crystal, system, method, remark, "ε(+2/0) − E_VBM, In0.5Ga0.5As [eV]"
V_O + 2H defect close to the interface of Al2O3 on In0.5Ga0.5As(001) with cation termination, "0.1 Å into the In0.5Ga0.5As from interface 1, the upper cation-terminated (001) face of In0.5Ga0.5As against Al2O3", HSE06, one site in one model; this method missed its lab check, 0.46